ωB97M-V//ωB97X-D3(BJ) run on gaseous TeCl, name: tellurium monochloride finished: Te 5p contribution to the orbital from which the electron is removed in vertical ionisation = 88 %, Cl 3p contribution to the orbital from which the electron is removed in vertical ionisation = 11 %, root-mean-square (RMS) radius of the orbital from which the electron is removed in vertical ionization = 1.7 Å